{"formula": "LaAuZn2Ge", "sg": "I4mm", "xc": "DFT-r2SCAN", "formation energy [eV atom⁻¹]": -0.65}
{"formula": "CuGaSnS4", "sg": "I-4", "xc": "DFT-r2SCAN", "formation energy [eV atom⁻¹]": -0.59}
{"formula": "MoAs2O7", "sg": "P2_1/c", "xc": "r²SCAN+U+rVV10", "formation energy [eV atom⁻¹]": -1.54}
{"formula": "Tl2HgPu3O12", "sg": "P-1", "xc": "r²SCAN+U", "formation energy [eV atom⁻¹]": -1.91}
{"formula": "MgRhPdCu", "sg": "F-43m", "xc": "DFT-r2SCAN", "formation energy [eV atom⁻¹]": -0.28}
{"formula": "Na2CaNbF8", "sg": "I-4m2", "xc": "DFT-r2SCAN", "formation energy [eV atom⁻¹]": -3.44}
{"formula": "ordered Hf0.1875Zr0.8125", "sg": "Amm2", "xc": "DFT-r2SCAN", "formation energy [eV atom⁻¹]": 0.01}
{"formula": "ScAg2Sb", "sg": "P4/mmm", "xc": "DFT-r2SCAN", "formation energy [eV atom⁻¹]": -0.40}
{"formula": "PtSnTe", "sg": "P2_13", "xc": "DFT-r2SCAN", "formation energy [eV atom⁻¹]": -0.55}
{"formula": "Rb2KBiF6", "sg": "Fm-3m", "xc": "DFT-r2SCAN", "formation energy [eV atom⁻¹]": -2.80}
{"formula": "TiNiB", "sg": "Cmcm", "xc": "DFT-r2SCAN", "formation energy [eV atom⁻¹]": -0.71}
{"formula": "Na5PuS5", "sg": "C2/m", "xc": "DFT-r2SCAN", "formation energy [eV atom⁻¹]": -1.39}
{"formula": "RbTl2MoBr6", "sg": "P2_1/c", "xc": "r²SCAN+U+rVV10", "formation energy [eV atom⁻¹]": -1.13}
{"formula": "KGdP4O12", "sg": "P2_1", "xc": "DFT-r2SCAN", "formation energy [eV atom⁻¹]": -2.65}
{"formula": "K4IBr2Cl", "sg": "Imma", "xc": "r²SCAN+rVV10", "formation energy [eV atom⁻¹]": -1.97}
{"formula": "NaSbS2", "sg": "C2/m", "xc": "DFT-r2SCAN", "formation energy [eV atom⁻¹]": -0.78}
{"formula": "AuIn", "sg": "P6_3/mmc", "measured": "AuIn (phase not stated): formation enthalpy -10.8 kcal/mol, or -0.234 eV/atom (298.15 K)", "xc": "DFT-r2SCAN", "formation energy [eV atom⁻¹]": -0.28}
{"formula": "Ti5Au6Zn", "sg": "Immm", "xc": "DFT-r2SCAN", "formation energy [eV atom⁻¹]": -0.40}
{"formula": "WPt12Cu3", "sg": "P4/mmm", "xc": "DFT-r2SCAN", "formation energy [eV atom⁻¹]": -0.18}
{"formula": "Cs2LaTa6O3Br15", "sg": "P-31c", "xc": "r²SCAN+rVV10", "formation energy [eV atom⁻¹]": -1.72}
{"formula": "Ba3MgW2O9", "sg": "C2", "xc": "r²SCAN+U", "formation energy [eV atom⁻¹]": -2.85}
{"formula": "K2Ge3Te5", "sg": "C2/m", "xc": "r²SCAN+rVV10", "formation energy [eV atom⁻¹]": -0.44}
{"formula": "CoNiP6", "sg": "C2/m", "xc": "DFT-r2SCAN", "formation energy [eV atom⁻¹]": -0.41}
{"formula": "Sc2Co5ZnSi2", "sg": "P4/mbm", "xc": "DFT-r2SCAN", "formation energy [eV atom⁻¹]": -0.37}